DFT results

* LaGa3O3 (No. 4): r2SCAN meta-GGA net spin moment 0.00 μB per atom
* Cs4Mg3F10 (No. 64): r2SCAN meta-GGA net spin moment 0.00 μB per atom
* Ca3CrO4 (No. 47): HSE06 hybrid DFT net spin moment 0.00 μB per atom
* monoclinic InVO4 (C2/m): r2SCAN meta-GGA net spin moment 0.00 μB per atom
* Li8AsCl5 (No. 187): r2SCAN+rVV10 net spin moment 0.00 μB per atom
* FeGa3O6 (No. 160): r2SCAN+rVV10 net spin moment 0.00 μB per atom
* half-Heusler YPdSb (F-43m): r2SCAN meta-GGA net spin moment 0.00 μB per atom
* Fe3Co3C (No. 57): r2SCAN meta-GGA net spin moment 1.73 μB per atom